DFT results

When La2NiCoO6 (R-3) is calculated with r2SCAN+U, the density is 7.13 g/cm³ and the energy above competing phases is -13 meV/atom.
When Rb2SiBrF5 (Pnma) is calculated with r2SCAN+rVV10, the density is 3.69 g/cm³, the energy above competing phases is 35 meV/atom and the cohesive energy is 4.46 eV/atom.
When BaCdCl4 (I41/a) is calculated with r2SCAN+rVV10, the density is 3.70 g/cm³, the energy above competing phases is 34 meV/atom and the cohesive energy is 3.66 eV/atom.
When FrCuNpTe3 (Cmmm) is calculated with r2SCAN+rVV10, the density is 7.01 g/cm³ and the energy above competing phases is 10 meV/atom.
When Na2MgIn2S5 (R3m) is calculated with DFT-r2SCAN, the density is 3.71 g/cm³, the energy above competing phases is 30 meV/atom and the cohesive energy is 3.53 eV/atom.
We ran DFT-r2SCAN on Mn2IrBe3 (P63/mmc) and found that its density is 8.12 g/cm³, its energy above competing phases is 69 meV/atom, its cohesive energy is 4.54 eV/atom and its states at Fermi level is 0.34 per eV per atom.
When Ba2MgCl6 (P21/c) is calculated with r2SCAN+rVV10, the density is 3.44 g/cm³ and the cohesive energy is 4.33 eV/atom.
When KLaSn2O6 (I-42m) is calculated with r2SCAN+rVV10, the density is 6.47 g/cm³ and the cohesive energy is 5.34 eV/atom.
When Cs2Ag2F9 (C2/m) is calculated with r2SCAN+rVV10, the density is 4.59 g/cm³, the energy above competing phases is 71 meV/atom and the cohesive energy is 2.99 eV/atom.
When Ca3Sn5 (P-62m) is calculated with DFT-r2SCAN, the density is 5.09 g/cm³, the energy above competing phases is 56 meV/atom, the cohesive energy is 3.36 eV/atom and the states at Fermi level is 0.34 per eV per atom.
We ran DFT-PBE on Cs2KVF6 (I4/mmm) and found that its density is 4.01 g/cm³, its energy above competing phases is -29 meV/atom and its cohesive energy is 4.36 eV/atom. Measurements on Cs2KVF6 (elpasolite, Fm-3m) find a density of 4.2 g/cm³ (powder).
We ran DFT-PBE on Mo5B2P (I4/mcm) and found that its density is 8.85 g/cm³, its energy above competing phases is 6 meV/atom, its cohesive energy is 6.37 eV/atom and its states at Fermi level is 0.66 per eV per atom.